Calculated properties

According to RPBE, the (111) facet of Cu₁₂Ga₃Al (space group Im3̄m) (remark: on (111), next to Cu) has a RPBE energy barrier for dissociative chemisorption of H₂(g) of 0.97 eV and a RPBE transition-state energy for H₂ dissociation of 0.97 eV.